{"compound": "amorphous In-Ga-Zn oxide (In:Ga:Zn = 2:1:1)", "system": "O atom (bonded to 1 In and 2 Ga; 2.74 Å from the defect) at an O vacancy holding one H (charge +1; as H on metal; the missing O was bonded to 3 In and 1 Ga; nearest metals In at 2.0 Å, Ga at 2.0 Å, In at 2.7 Å, In at 3.3 Å and Ga at 3.6 Å)", "method": "r²SCAN", "remark": "such values missed their lab check; a learned potential made the glass", "quadrupole coupling C_Q of ¹⁷O [MHz]": 4.97, "field-gradient asymmetry η": 0.25}
{"compound": "amorphous In-Ga-Zn oxide (In:Ga:Zn = 5:1:6)", "system": "O atom (bonded to 4 In; 3.86 Å from the defect) at interstitial H (charge -1; as a hydroxyl; nearest metals Zn at 2.4 Å, Zn at 2.5 Å, In at 2.7 Å, Zn at 2.9 Å and Zn at 3.3 Å)", "method": "r²SCAN", "remark": "such values missed their lab check; a learned potential made the glass; it may ionize in a larger cell; metals trap two of the electrons, and in HSE06 such forms are almost never as stable as charge +1", "quadrupole coupling C_Q of ¹⁷O [MHz]": 3.01, "field-gradient asymmetry η": 0.19}
{"compound": "low-density amorphous InGaZnO4 (4.75 g/cm³)", "system": "O atom (bonded to 2 In and 1 Zn; 3.91 Å from the defect) at an O vacancy (charge 0; the missing O was bonded to 2 In and 1 Ga; nearest metals Ga at 1.4 Å, In at 1.7 Å, In at 2.3 Å, Ga at 3.3 Å and Zn at 3.8 Å)", "method": "LAK on r2SCAN geometries", "remark": "such values missed their lab check; a learned potential made the glass", "quadrupole coupling C_Q of ¹⁷O [MHz]": 3.85}
{"compound": "amorphous Ga2O3", "system": "O atom (bonded to 3 Ga at 1.80 to 2.08 Å), quenched, defect-free, sample ID 1", "method": "r2SCAN with semicore states", "remark": "such values missed their lab check; a learned potential made the glass", "quadrupole coupling C_Q of ¹⁷O [MHz]": -4.03}
{"compound": "amorphous In-Zn oxide (In:Zn = 1:1)", "system": "O atom (bonded to 2 In and 2 Zn at 1.96 to 2.26 Å), defect-free, quenched sample 1", "method": "r²SCAN", "remark": "such values missed their lab check; a learned potential made the glass; the sign means little, as η is near 1", "quadrupole coupling C_Q of ¹⁷O [MHz]": -0.95, "field-gradient asymmetry η": 0.91}
{"compound": "amorphous indium gallium zinc oxide with an atomic ratio of In:Ga:Zn = 4:1:1", "system": "O atom (bonded to 2 In and 1 Ga; 3.62 Å from the defect) at interstitial H (charge -1; as H on metal; nearest metals Zn at 1.8 Å, In at 1.8 Å, In at 2.8 Å, Ga at 2.9 Å and In at 3.0 Å)", "method": "HSE06 on r2SCAN geometries", "remark": "such values missed their lab check; a learned potential made the glass; usually not the lowest form at this charge", "quadrupole coupling C_Q of ¹⁷O [MHz]": 5.36}
{"compound": "amorphous indium-gallium oxide (3:1 In:Ga)", "system": "O atom (bonded to 2 In and 1 Ga; 2.69 Å from the defect) at an O vacancy holding two H (charge 0; as two H on metals; the missing O was bonded to 2 In and 2 Ga; nearest metals Ga at 2.1 Å, In at 2.1 Å, Ga at 2.2 Å, In at 2.5 Å and Ga at 3.3 Å)", "method": "LAK on r2SCAN geometries", "remark": "such values missed their lab check; a learned potential made the glass", "quadrupole coupling C_Q of ¹⁷O [MHz]": 3.95}
{"compound": "amorphous In2O3", "system": "O atom (bonded to 3 In; 3.27 Å from the defect) at interstitial H (charge -1; as H on metal; nearest metals In at 1.7 Å, In at 2.0 Å, In at 3.0 Å, In at 3.1 Å and In at 3.1 Å)", "method": "HSE06 on r2SCAN geometries", "remark": "such values missed their lab check; a learned potential made the glass; usually not the lowest form at this charge; includes a lasting rearrangement of the glass", "quadrupole coupling C_Q of ¹⁷O [MHz]": 4.02}
{"compound": "amorphous indium gallium zinc oxide with an atomic ratio of In:Ga:Zn = 1:1:4", "system": "O atom (bonded to 1 Ga and 2 Zn; to 1 Ga and 3 Zn without the defect; 3.37 Å from the defect) at an O vacancy (charge +2; the missing O was bonded to 1 In and 3 Zn; nearest metals Zn at 2.0 Å, Zn at 2.3 Å, In at 2.4 Å, Zn at 2.6 Å and Zn at 3.3 Å)", "method": "r²SCAN", "remark": "such values missed their lab check; a learned potential made the glass", "quadrupole coupling C_Q of ¹⁷O [MHz]": -3.08, "field-gradient asymmetry η": 0.17}
{"compound": "amorphous indium-zinc oxide (2:1 In:Zn)", "system": "O atom (bonded to 3 In; 2.70 Å from the defect) at an O vacancy holding one H (charge +1; as H on metal; the missing O was bonded to 4 In; nearest metals In at 2.1 Å, In at 2.2 Å, In at 2.6 Å, In at 3.0 Å and In at 3.5 Å)", "method": "HSE06 on r2SCAN geometries", "remark": "such values missed their lab check; a learned potential made the glass", "quadrupole coupling C_Q of ¹⁷O [MHz]": 4.58}
{"compound": "amorphous indium gallium zinc oxide with an atomic ratio of In:Ga:Zn = 3:1:2", "system": "O atom (bonded to 2 In and 1 Zn; 3.02 Å from the defect) at an O vacancy holding two H (charge 0; as two H on metals; the missing O was bonded to 2 In and 1 Ga; nearest metals Ga at 1.8 Å, In at 2.1 Å, In at 2.4 Å, Ga at 3.4 Å and Zn at 3.5 Å)", "method": "LAK on r2SCAN geometries", "remark": "such values missed their lab check; a learned potential made the glass", "quadrupole coupling C_Q of ¹⁷O [MHz]": 4.76}
{"compound": "amorphous indium gallium zinc oxide with an atomic ratio of In:Ga:Zn = 2:3:1", "system": "O atom (bonded to 2 In and 1 Ga; 3.20 Å from the defect) at an O vacancy holding one H (charge +1; as H on metal; the missing O was bonded to 1 In and 2 Ga; nearest metals Ga at 2.0 Å, In at 2.0 Å, Ga at 2.4 Å, Ga at 3.5 Å and Zn at 3.5 Å)", "method": "LAK on r2SCAN geometries", "remark": "such values missed their lab check; a learned potential made the glass", "quadrupole coupling C_Q of ¹⁷O [MHz]": 4.69}
{"compound": "amorphous gallium-zinc oxide (1:5 Ga:Zn)", "system": "O atom (bonded to 4 Zn; 2.95 Å from the defect) at an O vacancy holding one H (charge -1; as H on metal; the missing O was bonded to 4 Zn; nearest metals Zn at 1.4 Å, Zn at 1.6 Å, Zn at 1.8 Å, Zn at 2.2 Å and Zn at 3.6 Å)", "method": "LAK on r2SCAN geometries", "remark": "such values missed their lab check; a learned potential made the glass; metals trap two of the electrons, and in HSE06 such forms are almost never as stable as charge +1", "quadrupole coupling C_Q of ¹⁷O [MHz]": -1.74}
{"compound": "amorphous indium gallium zinc oxide with an atomic ratio of In:Ga:Zn = 5:1:3", "system": "O atom (bonded to 3 In; 2.94 Å from the defect) at an O vacancy holding one H (charge +1; as H on metal; the missing O was bonded to 2 In and 2 Zn; nearest metals Zn at 1.7 Å, In at 2.5 Å, In at 2.7 Å, Zn at 2.8 Å and Ga at 3.1 Å)", "method": "r²SCAN", "remark": "such values missed their lab check; a learned potential made the glass; includes a lasting rearrangement of the glass", "quadrupole coupling C_Q of ¹⁷O [MHz]": 4.18, "field-gradient asymmetry η": 0.52}
{"compound": "amorphous indium gallium zinc oxide with an atomic ratio of In:Ga:Zn = 2:1:3", "system": "O atom (bonded to 1 In and 2 Zn; 2.77 Å from the defect) at interstitial H (charge -1; as H on metal; nearest metals Zn at 1.7 Å, In at 2.0 Å, Zn at 3.0 Å, In at 3.0 Å and Zn at 3.5 Å)", "method": "HSE06 on r2SCAN geometries", "remark": "such values missed their lab check; a learned potential made the glass; usually not the lowest form at this charge", "quadrupole coupling C_Q of ¹⁷O [MHz]": 5.63}
{"compound": "amorphous indium gallium zinc oxide with an atomic ratio of In:Ga:Zn = 2:1:2", "system": "O atom (bonded to 1 In and 3 Zn at 1.92 to 2.12 Å), quenched, defect-free, sample ID 2", "method": "r2SCAN with semicore states", "remark": "such values missed their lab check; a learned potential made the glass", "quadrupole coupling C_Q of ¹⁷O [MHz]": 1.79}
{"compound": "amorphous indium-gallium oxide (1:1 In:Ga)", "system": "O atom (bonded to 1 In and 2 Ga; 3.21 Å from the defect) at an O vacancy holding one H (charge +1; as H on metal; the missing O was bonded to 3 In; nearest metals In at 2.0 Å, In at 2.1 Å, In at 2.5 Å, Ga at 3.2 Å and In at 3.5 Å)", "method": "r²SCAN", "remark": "such values missed their lab check; a learned potential made the glass", "quadrupole coupling C_Q of ¹⁷O [MHz]": 6.57, "field-gradient asymmetry η": 0.41}
{"compound": "amorphous In-Zn oxide (In:Zn = 1:5)", "system": "O atom (bonded to 3 Zn; to 1 In and 3 Zn without the defect; 1.58 Å from the defect) at interstitial H (charge -1; as a hydroxyl; nearest metals Zn at 2.3 Å, Zn at 2.3 Å, In at 2.5 Å, Zn at 2.6 Å and Zn at 2.6 Å)", "method": "HSE06 on r2SCAN geometries", "remark": "such values missed their lab check; a learned potential made the glass; it may ionize in a larger cell; metals trap two of the electrons, and in HSE06 such forms are almost never as stable as charge +1; includes a lasting rearrangement of the glass", "quadrupole coupling C_Q of ¹⁷O [MHz]": 2.72}
{"compound": "amorphous indium gallium zinc oxide with an atomic ratio of In:Ga:Zn = 1:2:1", "system": "O atom (bonded to 2 In and 1 Ga; 2.92 Å from the defect) at an O vacancy holding one H (charge +1; as H on metal; the missing O was bonded to 3 In and 1 Ga; nearest metals In at 1.9 Å, In at 2.5 Å, In at 2.6 Å, Ga at 2.7 Å and Zn at 3.0 Å)", "method": "LAK on r2SCAN geometries", "remark": "such values missed their lab check; a learned potential made the glass; includes a lasting rearrangement of the glass", "quadrupole coupling C_Q of ¹⁷O [MHz]": 3.95}
{"compound": "amorphous indium gallium zinc oxide with an atomic ratio of In:Ga:Zn = 1:1:2", "system": "O atom (bonded to 1 In and 3 Zn; 3.86 Å from the defect) at interstitial H (charge +1; as a hydroxyl; nearest metals Zn at 2.2 Å, Zn at 2.5 Å, In at 2.6 Å, In at 2.8 Å and In at 2.8 Å)", "method": "r²SCAN", "remark": "such values missed their lab check; a learned potential made the glass", "quadrupole coupling C_Q of ¹⁷O [MHz]": -2.65, "field-gradient asymmetry η": 0.52}
{"compound": "amorphous indium gallium zinc oxide with an atomic ratio of In:Ga:Zn = 2:2:1", "system": "O atom (neighbours Ga at 1.82 Å (which has 4 O), In at 2.11 Å (5 O), In at 2.27 Å (6 O); 2.36 Å from the defect) at interstitial H (charge -1; as H on metal; nearest metals In at 2.0 Å, Ga at 2.1 Å, In at 2.2 Å, Ga at 2.6 Å and Ga at 3.0 Å)", "method": "HSE06 on r2SCAN geometries", "remark": "such values missed their lab check; a learned potential made the glass; usually not the lowest form at this charge", "quadrupole coupling C_Q of ¹⁷O [MHz]": -5.25, "field-gradient asymmetry η": 0.87}
{"compound": "amorphous indium-gallium oxide (2:1 In:Ga)", "system": "O atom (bonded to 2 In and 1 Ga at 1.86 to 2.14 Å) (the lower in coupling of 2 such), quenched, defect-free, sample ID 2", "method": "LAK on r2SCAN geometries", "remark": "such values missed their lab check; a learned potential made the glass", "quadrupole coupling C_Q of ¹⁷O [MHz]": 2.84}
{"compound": "amorphous indium gallium zinc oxide with an atomic ratio of In:Ga:Zn = 1:4:1", "system": "O atom (bonded to 2 In and 2 Ga; 3.22 Å from the defect) at interstitial H (charge -1; as H on metal; nearest metals In at 1.9 Å, In at 2.0 Å, Zn at 2.8 Å, In at 2.9 Å and Ga at 3.2 Å)", "method": "LAK on r2SCAN geometries", "remark": "such values missed their lab check; a learned potential made the glass; usually not the lowest form at this charge", "quadrupole coupling C_Q of ¹⁷O [MHz]": 2.09}
{"compound": "amorphous In-Ga-Zn oxide (In:Ga:Zn = 1:3:6)", "system": "O atom (bonded to 3 Ga; 3.19 Å from the defect) at interstitial H (charge -1; as H on metal; nearest metals Ga at 1.6 Å, Zn at 1.9 Å, Ga at 2.5 Å, Zn at 3.2 Å and Zn at 3.5 Å)", "method": "HSE06 on r2SCAN geometries", "remark": "such values missed their lab check; a learned potential made the glass; usually not the lowest form at this charge", "quadrupole coupling C_Q of ¹⁷O [MHz]": 5.42}
{"compound": "amorphous indium-gallium oxide (1:5 In:Ga)", "system": "O atom (bonded to 1 In and 2 Ga; 3.63 Å from the defect) at interstitial H (charge -1; as a hydroxyl; nearest metals Ga at 2.3 Å, Ga at 2.4 Å, In at 2.6 Å, Ga at 2.8 Å and Ga at 3.0 Å)", "method": "HSE06 on r2SCAN geometries", "remark": "such values missed their lab check; a learned potential made the glass; metals trap two of the electrons, and in HSE06 such forms are almost never as stable as charge +1", "quadrupole coupling C_Q of ¹⁷O [MHz]": 6.53}
{"compound": "amorphous In-Ga-Zn oxide (In:Ga:Zn = 4:2:3)", "system": "O atom (bonded to 2 In and 1 Ga; 2.85 Å from the defect) at an O vacancy holding one H (charge +1; as H on metal; the missing O was bonded to 2 In and 1 Ga; nearest metals Ga at 1.6 Å, In at 2.1 Å, In at 2.9 Å, In at 3.1 Å and Ga at 3.2 Å)", "method": "LAK on r2SCAN geometries", "remark": "such values missed their lab check; a learned potential made the glass", "quadrupole coupling C_Q of ¹⁷O [MHz]": 3.96}
{"compound": "amorphous indium-zinc oxide (5:1 In:Zn)", "system": "O atom (of a hydroxyl; neighbours In at 2.14 Å (which has 5 O), Zn at 2.46 Å (5 O), In at 2.48 Å (6 O), In at 2.52 Å (6 O); H at 1.012 Å; 1.01 Å from the defect) at interstitial H (charge -1; as a hydroxyl; nearest metals In at 2.6 Å, In at 2.7 Å, In at 2.8 Å, In at 2.9 Å and In at 2.9 Å)", "method": "LAK on r2SCAN geometries", "remark": "such values missed their lab check; a learned potential made the glass; it may ionize in a larger cell; metals trap two of the electrons, and in HSE06 such forms are almost never as stable as charge +1; includes a lasting rearrangement of the glass", "quadrupole coupling C_Q of ¹⁷O [MHz]": -4.34, "field-gradient asymmetry η": 0.31}